Simulation summary

When the reaction Sb(CH3)3(g) → Sb(CH3)2* + CH3* (dissociative adsorption) at the two atoms of one dimer (bare As and bare As) on bare GaAs(001)-c(4×4) (β structure) (dimer located midway along its block, lateral cell area 1.28 nm²) is calculated with r2SCAN+rVV10 (remark: not checked against measurements; one fragment hasn't reached its own site; other bonds change too), the energy of the product relative to the separated reactants is 0.30 eV.
When the elementary step AlF2* + * → AlF* + F* on Pt(111) is calculated with rev-vdW-DF2 (remark: this method puts whole depositions too far uphill), the reaction energy relative to isolated adsorbed species, without coadsorbate interactions is 1.44 eV.
When the reaction B-O + H2 → B-H + H-O of one molecule with one B-O bond in borosilicate glass (BSG) with 4 B atoms per 15 Si atoms (Si30B8O72 cell) (at a representative 1.36 Å B–O bond, attacked B coordinated by 3 O, leaving O by 1 B and 1 Si, B–O–Si angle 149°) is calculated with PBE0-D3(BJ) on r2SCAN+rVV10 geometries (remark: the same calculation in r2SCAN+rVV10 missed its lab check on reaction energies; the glass is a bond-switching model), the reaction energy relative to the gas-phase molecule and the pristine glass (negative = exothermic) is 0.94 eV.
When the elementary step CH3CHCHC* + * → CH2CHCHC* + H* on Ir(100) is calculated with r2SCAN+rVV10//rev-vdW-DF2 (remark: not checked against measurements), the reaction energy relative to isolated adsorbed species, without coadsorbate interactions is -0.33 eV.
We ran r2SCAN on r2SCAN+rVV10 geometries on the reaction Mg-O + HF → Mg-F + H-O of one molecule with one Mg-O bond in amorphous MgAl2O4 (at one 2.32 Å bond picked as typical, with the attacked Mg bonded to 6 O, and the leaving O to 2 Al and 2 Mg at angles of 84°, 91° and 134° to the bond) (remark: the same calculation in r2SCAN+rVV10 missed its lab check on reaction energies; a learned potential made the glass; other bonds change too; the search is unsure in glasses with a metal; the molecule falls apart with no barrier) and found that its reaction energy relative to the gas-phase molecule and the pristine glass (negative = exothermic) is -0.61 eV.
We ran r2SCAN+rVV10//rev-vdW-DF2 on the reaction NiCl2* + Al* → AlCl* + NiCl* on Al-terminated NiAl(100) (remark: this method puts whole depositions too far uphill) and found that its reaction energy relative to isolated adsorbed species, without coadsorbate interactions is 0.30 eV.
When the reaction N-Si(SiCl3)Cl2* + NH2 → N-Si(SiCl3)Cl(NH2)* + Cl (ligand's substitution by a radical; following N-H* + Si2Cl6 → N-Si(SiCl3)Cl2* + HCl; the grafted Si is bonded to one NH of the surface; SiCl3 = trichlorosilyl) on (0001) surface of β-Si3N4 covered with NH2 (6.0 nm⁻²) and NH (6.0 nm⁻²) (slab area 1.50 nm² per cell) is calculated with r2SCAN+rVV10 (remark: not checked against measurements; a state is metallic, and so sensitive to the k-mesh), the reaction energy from isolated reactants to adsorbed products (before desorption) is -1.37 eV and the desorption energy E_des of the gaseous product is 1.46 eV.
We ran r2SCAN+rVV10 on the etch step *Ni + *F → NiF(g) (the Ni is an adatom, and takes F from the terrace) on Ni(111) with 1.2 F/nm² on the terrace (0.83 nm^2 surface supercell) (remark: not checked against measurements) and found that its reaction energy excluding product desorption is -0.12 eV.
We ran optB88-vdW//rev-vdW-DF2 on the reaction SiF2CH3* → SiFCH3* + F* on Mo/Si-terminated tetragonal MoSi2(110) (remark: not checked against measurements) and found that its reaction energy relative to isolated adsorbed species, without coadsorbate interactions is 0.57 eV.
We ran HSE06-D3(BJ)//r2SCAN+rVV10 on the reaction Zn(C2H5)2(g) + NH2* → NH(ZnC2H5)* + C2H6(g) (exchange with a surface group; the two bonds swap partners) at a surface Al atom on otherwise clean AlN(10-10) (a neighbouring N bears H, 1.23 nm² cell) (remark: not checked against measurements) and found that its overall reaction energy ΔE (isolated reactants → isolated products) is -1.92 eV, its reaction energy from isolated reactants to adsorbed products (before desorption) is -2.47 eV and its desorption energy E_des of the gaseous product is 0.55 eV.
When the reaction O-H* + Ti(OEt)4 → O-Ti(OEt)3* + EtOH (first ligand exchange) on anatase TiO2(001) ALD starting surface with 4.7 terminal hydroxyls (OH) per nm² (periodic surface cell, 1.28 nm²) is calculated with ωB97M-V//r2SCAN+rVV10 (remark: not checked against measurements; other bonds change too; the path is probably at a poor site), the reaction energy ΔE, separated reactants → separated products is -0.97 eV and the E_des of the gaseous product is 0.61 eV.
We ran r2SCAN+rVV10 on the reaction Te (adatom) + As (top layer) → Te (top layer) + As (adatom) (an adatom's exchange into the top layer) on clean (110) face of InAs (periodic surface cell, 1.57 nm²) (remark: not checked against measurements) and found that its reaction energy ΔE is 0.14 eV.